Within vdW-DF-cx, Ag1 Au1 Sn4 (space group #10) is found to have a D(E) averaged from about 0.2 eV below to about 0.2 eV above E_F of 0.423 states/eV per atom. SrCaSn2Te3S (space group Pm) was studied in DFT-PBEsol, where its electron band mass equals 0.22 m0. ordered Mg0.5Zn0.5O (space group #59) (+1.5% biaxial strain in the (100) plane, other dimensions held) was studied in DFT (LDA), where its E(ε) − E(0) equals 5.913 meV/atom and its average in-plane normal stress (+ tensile, − compressive) equals 6.584 GPa. Co1 Ge2 Ir1 (space group #31) (+2% uniaxial strain along [010]) was studied in PET-MAD-S 1.6 (machine-learned potential), where its E(ε) − E(0) equals 4.209 meV/atom and its axial stress under uniaxial loading (tensile positive) equals 4.455 GPa.